Pr<sub>3</sub>Rh<sub>2</sub>Ge<sub>3</sub> (#63), without spin polarization | r2SCAN meta-GGA | volumetric mass density: 7.70 g/cm^3 | density of states at the Fermi level: 0.636 per eV per atom
Li<sub>4</sub>SrAs<sub>2</sub> (#166) | r²SCAN+rVV10 | volumetric mass density: 3.31 g/cm^3 | energy relative to competing phases: -12 meV per atom | energy of cohesion: 3.08 eV atom⁻¹
Co13Ni2 (P-1) | r2SCAN meta-GGA | volumetric mass density: 8.93 g/cm^3 | energy relative to competing phases: 22 meV per atom | energy of cohesion: 4.71 eV atom⁻¹ | density of states at the Fermi level: 0.89 per eV per atom
Cs3Ag3As2 (R-3m) | r2SCAN meta-GGA | volumetric mass density: 5.42 g/cm^3 | energy relative to competing phases: -54 meV per atom | energy of cohesion: 2.49 eV atom⁻¹
MgV<sub>2</sub>O<sub>5</sub> (#59) | r²SCAN+U | volumetric mass density: 3.70 g/cm^3 | energy relative to competing phases: 82 meV per atom
TaFe (#166) | r2SCAN meta-GGA | volumetric mass density: 13.51 g/cm^3 | energy relative to competing phases: 1 meV per atom | energy of cohesion: 6.40 eV atom⁻¹ | density of states at the Fermi level: 0.77 per eV per atom
Tl<sub>2</sub>BaTe<sub>2</sub> (#166) | r2SCAN meta-GGA | volumetric mass density: 6.71 g/cm^3 | energy relative to competing phases: 10 meV per atom | energy of cohesion: 3.21 eV atom⁻¹
ScBr<sub>2</sub>Cl (#12) | r²SCAN+rVV10 | volumetric mass density: 3.43 g/cm^3 | energy relative to competing phases: 6 meV per atom | energy of cohesion: 4.26 eV atom⁻¹